DFT results

Crystal & Space group & System & Functional & Remark & Result \\
\hline
amorphous InGaZnO_x (In/Ga/Zn molar ratio 3/1/2) & - & Zn atom (bonded to 4 O; 3.54 Å from the defect) at interstitial H (charge +1; as a hydroxyl; nearest metals In at 2.4 Å, In at 2.6 Å, In at 2.8 Å, In at 2.9 Å and In at 3.4 Å) & DFT (r2SCAN) & such values missed their lab check; a learned potential made the glass & ⁶⁷Zn C_Q 37.3 MHz; quadrupolar asymmetry parameter η$_Q$ 0.52 \\
alpha-aluminum oxide & - & copper in an interstitial position, charge 0, spin 1/2, about C1 symmetry, nucleus: O with 4 Al at 1.87 to 2.00 Å, 1.89 Å from the atom with the most spin & r²SCAN on HSE06 geometries & this charge is never the stable one; in a test radical the isotropic part was over 25% off the all-electron value & isotropic hyperfine interaction with the oxygen-17 nucleus -29.0 MHz; electron–nuclear dipolar coupling constant T for ¹⁷O (A∥ = A$_{iso}$ + 2T) -2.05 MHz \\
zirconium palladium antimonide Zr$_2$PdSb$_3$ & P$\bar{4}$m2 & r2SCAN structure & LAK & - & a-axis ρ₀λ figure of merit in the constant-mean-free-path approximation 14.8 ×10⁻¹⁶ Ω m²; ρ₀λ product along c (constant mean free path approximation) 80.0 ×10⁻¹⁶ Ω m²; ρλ product (constant mean free path, from the direction-averaged conductivity) 20.3 ×10⁻¹⁶ Ω m² \\
clean copper (111) surface & - & reaction Ru(dmbd)(CO)3 → Ru(dmbd)(CO)2* + CO* (Ru(dmbd)(CO)3 = tricarbonyl(2,3-dimethylbutadiene)ruthenium) at a full inhibitor layer of acetylacetone (enol) (bound by Hacac → C5H7O2* + ½ H2; 2.7 per nm²), less one molecule per cell,, 1.48 nm² cell & r²SCAN+rVV10 & not checked against measurements; the inhibitors move aside, over an unknown barrier & reaction energy from the separated reactants to the adsorbed products -1.44 eV \\